DFT results

formula & system & functional & remark & transition level above valence band of amorphous In3GaZn2O8 (+3/+2) [eV] & transition level above valence band of amorphous In3GaZn2O8 (+1/0) [eV] \\
\hline
near-interface C_O plus H in an a-Al$_{2}$O$_{3}$/a-In$_{3}$GaZn$_{2}$O$_{8}$ stack & z = 0.3 Å into amorphous Al$_{2}$O$_{3}$, with z = 0 at interface 1 & HSE06 & one site in one model; one charge is only metastable; includes a wider rearrangement of the stack; its depth differs with its charge; this method missed its lab check & 4.18 & 3.48 \\